Simulation summary

According to RPBE ΔSCF on r2SCAN+rVV10 geometries, a Cl atom (bonded to 3 W of the surface; one of 2 alike) of reacted BCl3 (split into BCl (on W) and 2 × Cl (on W)) on bare W(110) surface (adsorbed at a surface density of 0.88 × 10¹⁴ per cm²) (remark: its lab check passed, but had no case like this; other products may be lower) has a Cl 2p3/2 binding energy (referenced to the Fermi level, calibrated to one measured line) of 199.61 eV.

At the r2SCAN ΔSCF on r2SCAN+rVV10 geometries level, a Cl atom (bonded to Mo, and to Ir of the surface; Cl-Mo 2.42 Å, Cl-surface Ir 2.44 Å) of intact adsorbed MoO2Cl2 on bare Ir(111) (coverage 0.98 per nm²) (remark: its lab check passed, but had no case like this; partly dissociated, with a bond stretched by over 18%; at best metastable, as a reacted form is lower) shows a Cl 2p3/2 binding energy (referenced to the Fermi level, calibrated to one measured line) of 198.47 eV.

According to r2SCAN ΔSCF on r2SCAN+rVV10 geometries, a Cl atom (in Cl2Hf; bonded to Hf) of the adsorbed product of the step HfCl3* → HfCl2* + Cl* (earlier: HfCl4 dissociates at its bond to Cl) on bare, unpassivated (101) surface of the anatase polymorph of TiO2 (adsorbed at a surface density of 0.86 × 10¹⁴ per cm²) (remark: its lab check passed, but had no case like this; the product may have lower forms) has a Cl 2p3/2 core-level binding energy (CLBE, from the surface's pre-adsorption vacuum level, aligned to one measured peak) of 203.92 eV.

At the HSE06 ΔSCF on r2SCAN+rVV10 geometries level, a Cl atom (bonded to Al; one of 3 alike) of intact adsorbed AlCl3 on silylated SiO2 (α-cristobalite, (101) face) with 2.4 –OSi(CH₃)₃ and 2.4 residual OH per nm² (adsorbed at a surface density of 0.61 × 10¹⁴ per cm²) (remark: its lab check passed, but had no case like this; one of several forms of this termination) shows a Cl 2p3/2 core-level binding energy (CLBE, from the surface's pre-adsorption vacuum level, aligned to one measured peak) of 204.13 eV.

At the HSE06 ΔSCF on r2SCAN+rVV10 geometries level, a Cl atom (bonded to Hf, and to Hf of the surface; one of 2 alike) of intact adsorbed HfCl4 on HfO2(-111) (monoclinic, clean surface) (adsorbed at a surface density of 0.76 × 10¹⁴ per cm²) (remark: its lab check passed, but had no case like this; partly dissociated, with a bond stretched by over 18%) shows a Cl 2p3/2 core-level binding energy (CLBE, from the surface's pre-adsorption vacuum level, aligned to one measured peak) of 203.81 eV.

According to PBEsol ΔSCF on r2SCAN+rVV10 geometries, a Cl atom (in Cl3Hf; bonded to Hf, and to Ru of the surface) of reacted HfCl4 (split into Cl3Hf (on Al and Ru) and Cl (on Al and Ru)) on RuAl(110) (clean surface) (adsorbed at a surface density of 1.00 × 10¹⁴ per cm²) (remark: its lab check passed, but had no case like this; other products may be lower) has a Cl 2p3/2 binding energy (referenced to the Fermi level, calibrated to one measured line) of 198.99 eV.

According to RPBE ΔSCF on r2SCAN+rVV10 geometries, a Cl atom (in Cl3Si; bonded to Si; one of 3 alike) of reacted SiCl4 (split into Cl3Si (on O) and Cl (on Mo)) on (110) surface of molybdenum with a 2×1 superstructure of oxygen in threefold hollows at half-monolayer coverage (adsorbed at a surface density of 0.89 × 10¹⁴ per cm²) (remark: its lab check passed, but had no case like this; other products may be lower) has a Cl 2p3/2 binding energy (referenced to the Fermi level, calibrated to one measured line) of 200.27 eV.

According to PBEsol ΔSCF on r2SCAN+rVV10 geometries, a Cl atom (bonded to 3 Cu of the surface; one of 2 alike) of reacted GaCl3 (split into ClGa (on Cu) and 2 × Cl (on Cu)) on bare Cu(111) (coverage 1.14 per nm²) (remark: its lab check passed, but had no case like this; other products may be lower) has a Cl 2p3/2 binding energy (referenced to the Fermi level, calibrated to one measured line) of 198.35 eV.